Cr6AlSi (P4/mmm) | DFT (r2SCAN) (remark: doubtful) | heat of formation -0.1 eV per atom
RbScS2O8 (P-3m1, #164) | DFT (LDA) | heat of formation -2.4 eV per atom